DFT results

When a 2D slab of Se1 Te2 (space group #186) (1L nanosheet) is calculated with r²SCAN+D3(BJ), the cleavage energy E_cl is 0.36 J/m².

We ran HSE06+D3 on a 2D slab of tantalum molybdenum rhenium sulfide TaMoReS6 (space group #8) (1L nanosheet) and found that its cleavage energy E_cl is 0.34 J/m².

We ran rVV10 on a 2D slab of Bi1 Ga1 Sb2 Te6 (space group #1) (N = 2 layers) and found that its cleavage energy E_cl is 0.43 J/m².

When a 2D slab of S4 Te1 Zr1 (space group #10) (1L nanosheet) is calculated with MACE-MPA-0+D3(BJ) (machine-learned potential), the cleavage energy E_cl is 0.28 J/m².

We ran r²SCAN+D3(BJ) on a 2D slab of Sc1 Se4 Te1 (space group #12) (N = 3 layers) (remark: doubtful: the cells may differ in a second way, such as a distortion that only some of them made, so their differences needn't come from the stated change) and found that its cleavage energy E_cl is 0.44 J/m².

We ran r²SCAN+D3(BJ) on a 2D slab of Ca1 H1 I1 (space group #129) (1L nanosheet) and found that its cleavage energy E_cl is 0.24 J/m².

We ran r²SCAN+D3(BJ) on a 2D slab of Bi1 In2 Sb1 Te6 (space group #6) (1L nanosheet) and found that its cleavage energy E_cl is 0.32 J/m².

When a 2D slab of Br2 S2 Zr1 (space group #12) (N = 3 layers) is calculated with rVV10, the cleavage energy E_cl is 0.29 J/m².